Calculated properties

6H-SiC (000-1) with a MoNi3 overlayer by r²SCAN → interface energy 1.55 J/m²
K0.5Ag0.5Ta0.5Nb0.5O3/KNbO3 heterostructure, coherently strained to (001)-oriented KNbO3 by a dielectric-dependent hybrid + SOC → hole barrier from the first layer into the second 0.159 eV, computed first layer's gap 3.100 eV, computed second layer's gap 2.889 eV
InAs/Al0.1875In0.8125As heterostructure, coherently strained to (110)-oriented InAs by HSE06 + SOC → electron barrier from the first layer into the second 0.178 eV, hole barrier from the first layer into the second 0.059 eV, computed first layer's gap 0.300 eV, computed second layer's gap 0.537 eV
largely disordered CuTi/a-HfO2 stack, with 2 O/nm² at the interface by r²SCAN with HSE06 band edges (remark: a learned potential made the glass; doubtful) → hole barrier 4.255 eV